bare (10-10) face of GaN, Cl atom (bonded to Ga of the surface) of reacted SiHCl3 (split into Cl2HSi (on Ga and N) and Cl (on Ga)), 1.01 nm⁻² coverage
functional: r2SCAN on r2SCAN+rVV10 geometries
remark: other products may be lower
ground-state partial charge on Cl from Bader analysis: -0.62 e
Bader charge of Cl with the core hole (hole charge included): 0.07 e
Bader electrons gained by the adsorbate upon core-hole creation (overestimates the charge transfer): 0.26

(2×1)-reconstructed Si(100) surface with one Si–OH and one Si–H per dimer, all Si–OH on the same side of the row, Cl atom (bonded to Si of the surface) of reacted SnCl4 (split into Cl3Sn (on Si) and Cl (on Si)), 0.85 nm⁻² coverage
functional: r2SCAN on r2SCAN+rVV10 geometries
remark: the surface is metastable, as it has a lower form; other products may be lower
ground-state partial charge on Cl from Bader analysis: -0.76 e
Bader charge of Cl with the core hole (hole charge included): -0.02 e
Bader electrons gained by the adsorbate upon core-hole creation (overestimates the charge transfer): 0.16

Ge(100)-(2×1), with one OH and one H on each dimer, and every OH on the same side of the row, Cl atom (in Cl3Si; bonded to Si; one of 3 alike) of the adsorbed product of the step O-H* + SiCl4 → O-SiCl3* + HCl, coverage 0.78 per nm²
functional: r2SCAN on r2SCAN+rVV10 geometries
remark: the product may have lower forms
ground-state partial charge on Cl from Bader analysis: -0.76 e
Bader charge of Cl with the core hole (hole charge included): 0.00 e
Bader electrons gained by the adsorbate upon core-hole creation (overestimates the charge transfer): 0.14
peak-to-peak variation of the initial-state chlorine 2p3/2 shift among like atoms: 0.22 eV

pristine β-Ga2O3(010), Cl atom (in Cl3Ti; bonded to Ti) of the adsorbed product of the step TiCl4 → TiCl3* + Cl*, 0.73 nm⁻² coverage
functional: r2SCAN on r2SCAN+rVV10 geometries
remark: the surface is metastable, as it has a lower form; the product may have lower forms
ground-state partial charge on Cl from Bader analysis: -0.50 e
Bader charge of Cl with the core hole (hole charge included): 0.13 e
Bader electrons gained by the adsorbate upon core-hole creation (overestimates the charge transfer): 0.33

hydroxylated monoclinic HfO2(-111), with 2.3 terminal OH and 2.3 bridging OH per nm², Cl atom (in Cl3Ge; bonded to Ge) of reacted GeCl4 (split into Cl3Ge (on Hf and O) and Cl (on Hf)), coverage 0.76 per nm²
functional: r2SCAN on r2SCAN+rVV10 geometries
remark: other products may be lower
ground-state partial charge on Cl from Bader analysis: -0.54 e
Bader charge of Cl with the core hole (hole charge included): 0.11 e
Bader electrons gained by the adsorbate upon core-hole creation (overestimates the charge transfer): 0.23

pristine copper (111) substrate, Cl atom (bonded to C; one of 2 alike) of intact adsorbed CCl4, 1.14 nm⁻² coverage
functional: r2SCAN on r2SCAN+rVV10 geometries
remark: at best metastable, as a reacted form is lower
ground-state partial charge on Cl from Bader analysis: -0.12 e
peak-to-peak variation of the initial-state chlorine 2p3/2 shift among like atoms: 0.10 eV

bare, unpassivated (101) surface of the anatase polymorph of TiO2, Cl atom (bonded to Ta; 2.4 Å above the adsorbate-free surface's top heavy atom; one of 2 alike) of intact adsorbed TaCl5, 0.86 nm⁻² coverage
functional: r2SCAN on r2SCAN+rVV10 geometries
ground-state partial charge on Cl from Bader analysis: -0.50 e
Bader charge of Cl with the core hole (hole charge included): 0.10 e
Bader electrons gained by the adsorbate upon core-hole creation (overestimates the charge transfer): 0.17